Computed values

DFT (PBEsol) gives intermetallic ScZr3Ru4(10-10) surface (space group R-3m) (3.9 Å thick film) a work function of 3.6 eV.
PBEsol+DMFT gives MnBSi (space group P21/m) a largest lasting moment of a d shell in the paramagnet of 0.150 μB, a largest instantaneous moment of a d shell of 1.835 μB and a mass enhancement of the quasiparticles of 1.278.
DFT (r2SCAN) gives intermetallic Au3In2Sn(010) surface (space group P21/m) (3.8 Å thick film) (remark: doubtful: it includes the strain energy of another functional's geometry) a surface energy of 0.5 J/m².
hybrid DFT (HSE06) predicts that neutral interstitial Ca (Ca_i) in calcium platinum boride (CaPt6B2) (space group P-31m) (pure-element reservoirs, 27-atom supercell) (remark: doubtful: it includes the strain energy of another functional's geometry) has a defect formation energy of -2.6 eV.
DFT (r2SCAN) gives SrBaNCl(11-20) surface (space group R3m) (3.9 Å thick film) an electron affinity of 1.2 eV.
AM05 gives VY2AsO8 (space group I-4) (remark: doubtful: it includes the strain energy of another functional's geometry) an energy of mixing from YVO4 and YAsO4 in the I41/a structure of -1.944 meV/atom.
DFT (r2SCAN) gives a neutral vacant N site (Va_N) (site 1 of 2) in La3Si2N3O4 (space group I-4m2) (48-atom host supercell) a mean outward shift of the defect site's first shell of neighbours of 0.353 Å and a largest shift of a host atom of 0.408 Å.
vdW-DF3-opt1 gives neutral interstitial Ta (Ta_i) in W3TaS4Se4 (space group Imm2) (24-atom host supercell) a density of states within about 0.4 eV of the Fermi level of 0.287 states/eV per atom.
SevenNet-l3i5 (machine-learned potential) gives barium manganese phosphide (BaMnP) (space group P4/nmm) (remark: doubtful: it relaxed to a cell whose proportions differ from the given one's by over 8%) a lowest optical phonon at the zone centre (negative if imaginary) of 57.72 cm⁻¹.
optB88-vdW predicts that intermetallic Ta5Tl3 (space group Cmmm) (remark: doubtful: it includes the strain energy of another functional's geometry) has an energy of formation of 0.5 eV per atom.
DFT-LDA gives neutral O at an interstitial site (O_i) in gallium aluminum antimonide (Ga5AlSb6) (space group Pmm2) (pure-element reservoirs, 24-atom supercell) a defect formation energy of -2.1 eV.
MVS predicts that a sheet of SiSbSe3 (space group R-3) (1 layer) has a calculated band gap of 1.8 eV.
SevenNet-l3i5 (machine-learned potential) predicts that a substitutional Hf impurity at the vanadium site (Hf_V) in vanadium platinum germanide (VPt7Ge2) (space group I4/mmm) (substitution level 1/5) has a substitution energy of -2.3 eV.
r2SCAN+SOC gives the (100) surface of NbPt (space group Pmma) (11.5 Å film) a work function of 4.7 eV.
AM05 predicts that intermetallic HfAuAl(10-10) surface (space group P-62m) (17.5 Å thick film) (remark: doubtful: it includes the strain energy of another functional's geometry) has a surface energy of 2.3 J/m².
hybrid DFT (HSE06) gives a neutral Al-on-Au antisite (13-fold site) in MgAu8Al2 (space group P-1) (33-atom cell) a density of states within about 0.4 eV of the Fermi level of 0.199 states/eV per atom.